Calculated properties

gaseous Ti(OMe)4(NHMe2), name: (dimethylamine)tetramethoxotitanium; ωB97M-V//ωB97X-D3(BJ); O 2p share of the orbital emptied by vertical ionization 72 %; H 1s share of the orbital emptied by vertical ionization 13 %; N 2p share of the orbital emptied by vertical ionization 8 %; C 2p share of the orbital emptied by vertical ionization 5 %; root-mean-square radius of the orbital emptied by vertical ionization 2.2 Å